DFT results

Compound & Space group & Theory & Remark & Magnetic moment [μB/atom] \\
\hline
Y16Mo15O48Te & P-1 & hybrid DFT (HSE06) & the magnetic order is undecided & 0.03 \\
SrCu4Zn8 & I4/mmm & DFT (r2SCAN) & - & 0.00 \\